crystal & space group & case & theory & volume [Å3/atom] \\
\hline
orthorhombic Si$_{4}$C$_{3}$Ge & Pmm2, orthorhombic & - & DFT (r2SCAN) & 12.3 \\
O1-nickel dioxide & - & - & optPBE-vdW & 10.2 \\
tetragonal PtWZr$_{6}$ & I4/mmm, tetragonal & under 1.5 GPa & DFT-PBEsol & 19.7 \\
Pd2AlGa & P4/mmm & - & DFT (LDA) & 13.9 \\
Pb3SnS4 & Amm2 & +0.8% biaxial strain in the (001) plane & rVV10 & 26.9 \\
half-Heusler FeTiTe & - & - & DFT-PBEsol & 16.5 \\
GdOCl & P4/nmm & - & hybrid DFT (HSE06) & 18.1 \\
triclinic VRbOBr$_{3}$Cl & P1, triclinic & - & hybrid DFT (HSE06) & 31.9 \\